Crystal, Case, Functional, Remark, Tilt of the tails from the surface normal [degrees]
4H-SiC (0001) bearing a single OH on each uppermost Si atom, "ordered monolayer of the aminosilane C16H37NSi (O-H* + R-SiMe2(NMe2) → O-SiMe2R* + HNMe2, R = dodecyl), 1-molecule cell, 2.04 molecules/nm²", rev-vdW-DF2, this kind of calculation missed its lab check; on the hexagonally stacked one of this polytype's two terraces; such tilts were far too large, 66
bare Au(111), "ordered monolayer of the carboxylic acid C7H5F9O2 (R-COOH → RCOO* + ½ H2, R = 1H,1H,2H,2H-perfluorohexyl), 2.29 molecules per nm², 1 per cell", rev-vdW-DF2, this kind of calculation missed its lab check; such tilts were far too large; without the herringbone reconstruction, 69
"bare tetragonal SrTiO3(001), TiO2-ended", "ordered monolayer of the carboxylic acid C5H10O2 (R-COOH → RCOO* + H*, R = butyl, H* on a surface anion), 1-molecule cell, 3.3 molecules/nm²", rev-vdW-DF2, this kind of calculation missed its lab check; such tilts were far too large, 78
bare Cu2O(111) surface, "ordered monolayer of the carboxylic acid C12H25NO2 (R-COOH → RCOO* + H*, R = 11-aminoundecyl, H* on a surface anion), 1-molecule cell, 3.23 molecules/nm²", rev-vdW-DF2, "this kind of calculation missed its lab check; such tilts were far too large; a non-stoichiometric surface may be more stable; protons moved, so the layer isn't quite the equation's product; includes a rearrangement of the surface", 52
unmodified aluminum (111), "ordered monolayer of the phosphonic acid C8H19O3P (R-PO(OH)2 → RPO3H* + ½ H2, R = octyl), 1-molecule cell, 3.63 molecules/nm²", rev-vdW-DF2, this kind of calculation missed its lab check; such tilts were far too large, 53
bare RuO2(110) surface, "ordered monolayer of the alcohol C8H18O (R-OH → RO* + H*, R = octyl, H* on a surface anion), 1-molecule cell, 2.55 molecules/nm²", rev-vdW-DF2, "this kind of calculation missed its lab check; r2SCAN+rVV10's magnetism here may be an artefact; such tilts were far too large; without spin, though the layer may be magnetic", 63
bare Nb(110), "ordered monolayer of the phosphonic acid C4H11O3P (R-PO(OH)2 → RPO3H* + ½ H2, R = butyl), 4.34 molecules per nm², 1 per cell", rev-vdW-DF2, this kind of calculation missed its lab check; such tilts were far too large, 37
unmodified copper (100), "ordered monolayer of the thiol C11H22S (R-SH → RS* + ½ H2, R = undec-10-enyl), 1-molecule cell, 3.94 molecules/nm²", rev-vdW-DF2, this kind of calculation missed its lab check; without the metal adatoms that real thiolates bind; such tilts were far too large, 47